formula; system; theory; remark; result
process HCl + Ge(OH)₃(SGeH₃) → GeCl(OH)₃ + SH(GeH₃) in the aqueous phase; undissociated molecules at 1 mol/L in pure water, no explicit solvent; DLPNO-CCSD(T)/CBS//B3LYP-D4 plus ωB97M-V/SMD solvation; checked against only a few measurements; Gibbs free energy of reaction at 25 °C -21.6 kJ/mol
process HF + Si(OH)₄ → H₂O + SiF(OH)₃ in the aqueous phase; undissociated molecules at 1 mol/L in pure water, no explicit solvent; r²SCAN-D4/SMD//B3LYP-D4; "checked against only a few measurements; the continuum hydrates HF too weakly"; Gibbs free energy of reaction at 25 °C -36.2 kJ/mol
aqueous-phase process H₃PO₄ + Si(OH)(SiH₃)₃ → H₂O + Si(SiH₃)₃(OP(O)(OH)₂); undissociated molecules at 1 mol/L in pure water, no explicit solvent; LC-ωPBE-D3(BJ)/SMD//B3LYP-D4; checked against only a few measurements; Gibbs free energy of reaction at 25 °C -4.1 kJ/mol
process HBr + In(OH)₂(AsH₂)(H₂O) → AsH₃ + InBr(OH)₂(H₂O) in the aqueous phase; undissociated molecules at 1 mol/L in pure water, no explicit solvent; DLPNO-CCSD(T)/CBS//B3LYP-D4 plus ωB97M-V/SMD solvation; checked against only a few measurements; Gibbs free energy of reaction at 25 °C -62.9 kJ/mol
the aqueous reaction H2O + GeH2F(SiH3) → H2 + GeHF(OH)(SiH3); undissociated molecules at 1 mol/L in pure water, no explicit solvent; ωB97M-V/SMD//B3LYP-D4; checked against only a few measurements; "Gibbs free energy of reaction at 25 °C -20.1 kJ/mol; ΔrE (electronic) -5.7 kJ/mol"
process H₂O + GeH₂(GeH₃)₂ → GeH₄ + GeH₂(OH)(GeH₃) in the aqueous phase; undissociated molecules at 1 mol/L in pure water, no explicit solvent; LC-ωPBE-D3(BJ)/SMD//B3LYP-D4; checked against only a few measurements; Gibbs free energy of reaction at 25 °C 12.8 kJ/mol
process H₂O₂ + Ge(SiH₃)₃(SiH₂OH) → H₂O + Ge(SiH₃)₃(OSiH₂OH) in the aqueous phase; undissociated molecules at 1 mol/L in pure water, no explicit solvent; ωB97M-V/SMD//B3LYP-D4; checked against only a few measurements; "Gibbs free energy of reaction at 25 °C -432.9 kJ/mol; ΔrE (electronic) -448.3 kJ/mol"
process SiF(NHSiH₃)₃ + H₂O → SiH₃(NH₂) + SiF(OH)(NHSiH₃)₂ in the aqueous phase; undissociated molecules at 1 mol/L in pure water, no explicit solvent; DLPNO-CCSD(T)/CBS//B3LYP-D4 plus ωB97M-V/SMD solvation; checked against only a few measurements; Gibbs free energy of reaction at 25 °C -34.3 kJ/mol